Relaxed structures from a DFT study of these cases:
- interstitial Br in TaN (P-62m); Br takes a site of N and pushes that atom out
- a neutral N vacancy in TaN (P-62m)
- Br trapped at a vacancy of N in TaN (P-62m)
- a neutral Ta vacancy in TaN (P-62m); the lowest of the inequivalent Ta sites
- Br trapped at a vacancy of Ta in TaN (P-62m); the lowest of the inequivalent Ta sites
- Br migration by the interstitial mechanism in TaN (P-62m); at rest Br takes a site of N and pushes that atom out

They can include metastable forms, forms that only their symmetry keeps from distorting, and reference structures, such as a clean host or a free molecule. Many lattices were held, and may come from another functional. Learned potentials proposed many of the starting structures, and made any amorphous part.

A supercell (1 Br, 48 N and 48 Ta atoms), relaxed in r2SCAN:
97
Lattice="5.2104 -9.0247 0 -5.2104 -9.0247 0 0 0 -11.6517" pbc="T T T"
N 1.614 -11.676 -11.58
N -1.016 -10.761 -11.64
N 4.157 -10.778 -11.644
N -3.168 -9.042 -11.646
Ta -0.001 -9.007 -11.646
N 2.042 -9.009 -11.646
N -1.053 -7.273 -11.644
N 4.194 -7.29 -11.64
N -3.596 -6.375 -11.58
N 1.457 -6.396 -11.649
Ta -2.598 -4.513 -11.601
N -0.536 -4.513 -11.634
Ta 2.067 -4.512 -11.645
N 1.456 -2.629 -11.649
Ta -0.001 -0.019 -11.646
Ta -2.615 -10.524 -10.185
Ta 2.624 -10.494 -10.171
Ta -2.586 -7.557 -10.171
Ta 2.595 -7.527 -10.185
Ta -0.058 -6.042 -10.169
Ta -0.058 -2.984 -10.169
Ta 0.077 -15.193 -10.097
Ta 0.077 -11.883 -10.097
N -0.563 -13.538 -8.746
N 1.608 -11.747 -8.686
N -1.033 -10.77 -8.703
N 4.183 -10.784 -8.706
N -3.163 -9.041 -8.722
Ta 0.007 -9.015 -8.717
N 2.047 -9.01 -8.722
N -1.028 -7.267 -8.706
N 4.178 -7.281 -8.703
N -3.602 -6.304 -8.686
N 1.571 -6.285 -8.734
Ta -2.603 -4.513 -8.711
N -0.57 -4.513 -8.718
Ta 2.588 -4.513 -8.723
N 1.571 -2.741 -8.734
Ta 0.007 -0.011 -8.717
Ta -0.009 -15.045 -7.267
Ta -0.009 -12.031 -7.267
Ta -2.615 -10.537 -7.272
Ta 2.608 -10.519 -7.267
Ta -2.603 -7.532 -7.267
Ta 2.595 -7.514 -7.272
Ta -0.004 -6.021 -7.276
Ta -0.004 -3.005 -7.276
N -0.568 -13.538 -5.828
N 1.582 -11.766 -5.832
N -1.027 -10.79 -5.828
Ta -5.204 -9.028 -5.827
N -3.165 -9.038 -5.83
Ta 0.007 -9.023 -5.827
N 2.045 -9.013 -5.83
N -1.018 -7.258 -5.83
N 4.183 -7.261 -5.828
N -3.628 -6.285 -5.832
N 1.574 -6.278 -5.827
Ta -2.598 -4.513 -5.834
N -0.559 -4.513 -5.83
Ta 2.601 -4.513 -5.835
N 1.574 -2.748 -5.827
N -1.019 -1.768 -5.83
Ta -0.011 -15.046 -4.388
Ta -0.012 -12.03 -4.388
Ta -2.616 -10.537 -4.38
Ta 2.613 -10.509 -4.393
Ta -2.597 -7.542 -4.393
Ta 2.594 -7.514 -4.38
Ta -0.008 -6.018 -4.373
Ta -0.008 -3.008 -4.373
N -0.642 -13.538 -2.971
N 1.62 -11.691 -3.004
N -1.038 -10.767 -2.957
N 4.173 -7.285 -2.957
N -3.59 -6.36 -3.004
Ta -2.603 -4.513 -2.957
N 4.178 -10.785 -2.937
N -3.163 -9.044 -2.922
Ta 0.006 -9.009 -2.936
N 2.047 -9.006 -2.922
N -1.032 -7.266 -2.937
N 1.563 -6.293 -2.912
N -0.561 -4.513 -2.926
Ta 2.561 -4.513 -2.936
N 1.563 -2.733 -2.912
Ta 0.006 -0.017 -2.936
Ta 0.088 -15.222 -1.542
Ta 0.088 -11.854 -1.542
Ta -2.609 -10.525 -1.46
Ta 2.61 -10.494 -1.461
Ta -2.6 -7.556 -1.461
Ta 2.601 -7.526 -1.46
Ta -0.068 -6.042 -1.47
Ta -0.069 -2.984 -1.47
N 1.25 -13.538 -1.437
Br -0.858 -13.539 0

A supercell (1 Br, 48 N and 48 Ta atoms), relaxed in r2SCAN:
97
Lattice="5.2104 -9.0247 0 -5.2104 -9.0247 0 0 0 -11.6517" pbc="T T T"
N 1.573 -6.275 -11.65
N -0.654 -13.518 -11.597
Ta 2.784 -13.153 -11.648
N 1.557 -11.548 -11.604
N -1.033 -10.785 -11.641
Ta 0.026 -9.032 -11.65
Ta 2.565 -4.497 -11.642
Br -3.476 -6.206 -11.536
Ta -0.018 -12.008 -10.182
Ta -2.606 -10.569 -10.183
Ta 2.62 -10.469 -10.174
Ta 2.58 -7.51 -10.188
Ta 0.005 -6.02 -10.192
Ta 0.026 -2.979 -10.184
Ta -0.19 -15.016 -10.095
Ta -2.473 -7.731 -10.062
Ta 0.003 -18.041 -8.727
N -0.583 -13.512 -8.699
Ta 2.609 -13.523 -8.74
N 1.581 -11.754 -8.734
N -1.021 -10.797 -8.723
N -3.17 -9.084 -8.669
Ta 0.027 -9.041 -8.717
N 2.056 -9.011 -8.716
N -0.983 -7.271 -8.69
N 4.154 -7.265 -8.689
N -3.627 -6.29 -8.727
N 1.572 -6.277 -8.732
N -0.56 -4.511 -8.739
Ta 2.587 -4.506 -8.715
N 1.577 -2.746 -8.719
N -1.013 -1.754 -8.729
Ta 0.002 -15.039 -7.265
Ta 0.003 -12.021 -7.273
Ta -2.605 -10.552 -7.265
Ta 2.61 -10.525 -7.281
Ta -2.603 -7.52 -7.262
Ta 2.592 -7.513 -7.269
Ta 0.003 -6.012 -7.276
Ta -0.004 -3.004 -7.283
N -0.558 -13.53 -5.827
N 1.587 -11.759 -5.835
N -1.019 -10.794 -5.827
Ta -5.206 -9.02 -5.827
N -3.164 -9.036 -5.83
Ta 0.011 -9.028 -5.827
N 2.05 -9.019 -5.833
N -1.012 -7.257 -5.831
N 4.186 -7.253 -5.827
N -3.625 -6.281 -5.835
N 1.576 -6.274 -5.828
Ta -2.6 -4.508 -5.844
N -0.559 -4.506 -5.837
Ta 2.604 -4.511 -5.828
N 1.574 -2.748 -5.827
N -1.017 -1.762 -5.835
Ta 0.003 -15.043 -4.39
Ta 0.001 -12.019 -4.383
Ta -2.605 -10.547 -4.385
Ta 2.613 -10.512 -4.388
Ta -2.599 -7.529 -4.399
Ta 2.595 -7.508 -4.385
Ta 0 -6.008 -4.38
Ta -0.006 -3 -4.377
N -0.626 -13.516 -2.976
N 1.604 -11.685 -2.977
N -3.164 -9.068 -2.962
N -0.991 -7.266 -2.953
N 4.158 -7.251 -2.951
N -3.604 -6.348 -2.973
Ta -2.59 -4.498 -2.968
Ta 0.002 -18.036 -2.926
N -1.028 -10.795 -2.936
N 4.194 -10.773 -2.925
Ta 0.018 -9.035 -2.935
N 2.052 -8.997 -2.935
N 1.566 -6.279 -2.925
N -0.543 -4.505 -2.927
Ta 2.571 -4.507 -2.939
N 1.576 -2.735 -2.931
Ta -2.514 -7.661 -1.567
Ta -0.136 -15.007 -1.536
Ta 0.001 -11.978 -1.461
Ta -2.6 -10.554 -1.466
Ta 2.609 -10.459 -1.475
Ta 2.58 -7.504 -1.467
Ta -0.002 -6.011 -1.462
Ta 0.019 -2.977 -1.474
N 1.32 -13.51 -1.42
Ta 0.005 -18.039 0.001
N -3.628 -11.745 -0.004
N 4.188 -10.78 -0.001
N -3.148 -9.06 -0.006
N 2.063 -8.975 -0.001
N -0.987 -7.293 0
N 4.168 -7.227 -0.009
N -0.45 -4.473 0.001

A supercell (1 Br, 47 N and 48 Ta atoms), relaxed in r2SCAN:
96
Lattice="5.2104 -9.0247 0 -5.2104 -9.0247 0 0 0 -11.6517" pbc="T T T"
Ta 0.037 -15.076 -10.181
Ta 0.015 -12.033 -10.192
Ta 2.578 -10.529 -10.188
Ta 2.614 -7.571 -10.181
Ta -2.596 -7.499 -10.187
Ta -0.011 -6.034 -10.191
Ta -2.506 -10.38 -10.097
Ta -0.179 -3.021 -10.098
N -0.557 -13.542 -8.739
Ta 2.591 -13.543 -8.721
N 1.574 -11.771 -8.73
N -0.995 -10.788 -8.706
N 4.154 -10.781 -8.691
N -3.164 -8.99 -8.689
Ta 0.013 -9.015 -8.722
N 2.045 -9.032 -8.72
N -1.019 -7.251 -8.731
N 4.193 -7.268 -8.732
N -3.625 -6.286 -8.72
N 1.583 -6.289 -8.74
N -0.58 -4.535 -8.707
Ta 2.612 -4.522 -8.733
N 1.58 -2.741 -8.745
Ta 0.003 -0.006 -8.728
Ta -0.003 -15.046 -7.281
Ta 0 -12.039 -7.275
Ta -2.606 -10.535 -7.268
Ta 2.59 -10.53 -7.271
Ta -2.602 -7.508 -7.27
Ta 2.605 -7.52 -7.281
Ta 0.003 -6.024 -7.275
Ta 0 -3.01 -7.269
N 1.577 -15.305 -5.827
N -0.564 -13.542 -5.827
Ta 2.602 -13.539 -5.827
N 1.576 -11.772 -5.827
N -1.02 -10.796 -5.827
N 4.184 -10.793 -5.827
N -3.166 -9.023 -5.827
Ta 0.003 -9.021 -5.827
N 2.044 -9.021 -5.827
N -1.018 -7.253 -5.827
N 4.187 -7.258 -5.827
N 1.586 -6.284 -5.827
N -0.562 -4.517 -5.827
Ta 2.606 -4.514 -5.827
N 1.581 -2.746 -5.827
Ta -0.001 0 -5.827
Ta -0.003 -15.046 -4.373
Ta 0 -12.039 -4.378
Ta -2.606 -10.535 -4.386
Ta 2.59 -10.53 -4.383
Ta -2.602 -7.508 -4.384
Ta 2.606 -7.52 -4.373
Ta 0.003 -6.024 -4.378
Ta 0 -3.01 -4.385
N 4.154 -10.781 -2.962
N -3.164 -8.99 -2.964
N -0.557 -13.542 -2.915
Ta 2.591 -13.543 -2.932
N 1.574 -11.771 -2.924
N -0.995 -10.788 -2.948
Ta 0.013 -9.015 -2.932
N 2.045 -9.032 -2.934
N -1.019 -7.251 -2.923
N 4.193 -7.268 -2.921
N -3.625 -6.286 -2.933
N 1.583 -6.289 -2.914
N -0.58 -4.535 -2.947
Ta 2.611 -4.522 -2.92
N 1.58 -2.742 -2.908
Ta 0.003 -0.006 -2.926
Ta -2.506 -10.38 -1.557
Ta -0.179 -3.021 -1.556
Ta 0.037 -15.076 -1.472
Ta 0.015 -12.033 -1.461
Ta 2.578 -10.529 -1.466
Ta 2.614 -7.571 -1.472
Ta -2.596 -7.499 -1.466
Ta -0.01 -6.034 -1.462
N -0.425 -13.584 -0.001
Ta 2.592 -13.553 -0.001
Br -3.524 -11.942 -0.001
N 1.584 -11.776 -0.001
N -0.993 -10.769 -0.001
N 4.162 -10.804 -0.001
N 2.054 -9.055 -0.001
N -3.148 -9.006 -0.001
Ta 0.02 -9.02 -0.001
N -1.02 -7.261 -0.001
N 4.188 -7.26 -0.001
N 1.551 -6.426 -0.001
N -3.61 -6.306 -0.001
Ta 2.832 -4.91 -0.001
N -0.598 -4.527 -0.001
Ta 0.004 -0.007 -0.001

A supercell (1 Br, 48 N and 47 Ta atoms), relaxed in r2SCAN:
96
Lattice="5.2104 -9.0247 0 -5.2104 -9.0247 0 0 0 -11.6517" pbc="T T T"
N 1.548 -11.793 -11.65
N 1.548 -6.26 -11.65
N -0.986 -10.817 -11.649
N 2.069 -9.027 -11.638
N -0.986 -7.236 -11.649
N -3.642 -6.306 -11.64
N 1.569 -2.723 -11.64
Br -5.195 -9.027 -10.974
Ta -0.037 -14.984 -10.215
Ta 0 -12.037 -10.192
Ta 2.564 -10.591 -10.213
Ta -2.535 -10.534 -10.215
Ta -2.536 -7.519 -10.215
Ta 2.564 -7.462 -10.214
Ta 0 -6.016 -10.192
Ta -0.037 -3.069 -10.215
N 2.07 -9.027 -8.764
N -3.643 -6.309 -8.767
N 1.567 -2.72 -8.767
N -0.57 -13.539 -8.732
N 1.585 -11.781 -8.732
N -1.017 -10.789 -8.736
N 4.183 -10.799 -8.744
N -3.16 -9.026 -8.743
Ta 0.022 -9.026 -8.746
N -1.017 -7.264 -8.736
N 4.183 -7.254 -8.744
N 1.585 -6.272 -8.732
Ta -2.615 -4.535 -8.746
N -0.57 -4.514 -8.732
Ta 2.595 -4.494 -8.746
Ta -0.001 -0.002 -8.57
Ta 0.001 -15.048 -7.284
Ta -0.001 -12.032 -7.282
Ta -2.608 -10.533 -7.284
Ta 2.603 -10.53 -7.284
Ta -2.609 -7.52 -7.284
Ta 2.603 -7.523 -7.284
Ta -0.002 -6.021 -7.282
Ta 0.001 -3.005 -7.284
N 1.579 -15.31 -5.823
Ta -2.605 -13.534 -5.827
N -0.563 -13.539 -5.829
N 1.582 -11.774 -5.829
N -1.022 -10.792 -5.828
N 4.183 -10.799 -5.808
Ta -5.208 -9.026 -5.755
N -3.159 -9.027 -5.807
Ta 0.008 -9.026 -5.829
N 2.049 -9.026 -5.823
N -1.023 -7.261 -5.828
N 4.182 -7.253 -5.808
N 1.582 -6.279 -5.83
Ta -2.605 -4.52 -5.827
N -0.563 -4.514 -5.829
N 1.579 -2.743 -5.823
Ta -0.009 -15.043 -4.362
Ta -0.002 -12.03 -4.374
Ta -2.603 -10.532 -4.363
Ta 2.602 -10.542 -4.361
Ta -2.603 -7.521 -4.363
Ta 2.602 -7.511 -4.361
Ta -0.003 -6.023 -4.374
Ta -0.009 -3.01 -4.362
N 1.581 -15.306 -2.929
Ta -2.606 -13.533 -2.923
N -0.562 -13.533 -2.923
N 1.577 -11.777 -2.923
N -1.016 -10.795 -2.924
N 4.189 -10.789 -2.898
Ta -5.205 -9.026 -2.928
N -3.167 -9.027 -2.899
Ta 0.011 -9.026 -2.922
N 2.046 -9.026 -2.926
N -1.016 -7.258 -2.924
N 4.189 -7.263 -2.898
N 1.577 -6.276 -2.924
Ta -2.606 -4.52 -2.923
N -0.563 -4.52 -2.923
N 1.581 -2.747 -2.929
Ta -0.008 -15.031 -1.455
Ta -0.002 -12.034 -1.466
Ta -2.588 -10.539 -1.456
Ta 2.59 -10.549 -1.452
Ta -2.589 -7.514 -1.455
Ta 2.59 -7.504 -1.452
Ta -0.002 -6.019 -1.466
Ta -0.008 -3.022 -1.455
Ta -2.609 -13.528 0
N -0.562 -13.501 0
N 4.066 -11.003 -0.003
N -2.906 -9.027 -0.012
Ta 0.011 -9.026 0.001
N 4.066 -7.051 -0.003
N -0.562 -4.552 0
Ta -2.609 -4.525 0
